| Crystal | Space group | Case | Method | Cell volume per atom [Å^3/atom] |
|---|---|---|---|---|
| AgScS2 | P-4m2, no. 115 | - | r2SCAN+SOC | 24.1 |
| GdIr2Ga2 | I4/mmm, no. 139 | -1% strain applied along the [001] axis | MS-B86bl | 17.7 |
| Ga3P2As | I-4m2, no. 119 | under biaxial strain of -2% in the (001) plane | GFN1-xTB (tight binding) | 22.5 |
| Nb4InC2Te | P-6m2, no. 187 | - | SevenNet-l3i5 (machine-learned potential) | 16.5 |